| Crystal | Case | Method | Remark | Result |
|---|---|---|---|---|
| InGaZnO₄ (amorphous) | Ga atom (bonded to 4 O; 3.70 Å from the defect) at interstitial H (charge -1; as H on metal; nearest metals Zn at 1.7 Å, Zn at 1.7 Å, Ga at 2.8 Å, Zn at 3.4 Å and Ga at 3.5 Å) | r2SCAN | such values missed their lab check; a learned potential made the glass; usually not the lowest form at this charge; includes a lasting rearrangement of the glass | ⁷¹Ga C_Q 19.6 MHz; electric field gradient asymmetry parameter 0.60 |
| substrate-free ZrO₂ film 5 cation layers thick, cut parallel to the (001) plane of the monoclinic P21/c crystal | bare | r2SCAN+rVV10 | not checked against measurements | mean interplanar spacing of cation planes 1 and 2 over both film surfaces, indexed from each surface inwards 2.660 Å; mean interplanar spacing of cation planes 2 and 3 over both film surfaces, indexed from each surface inwards 2.657 Å |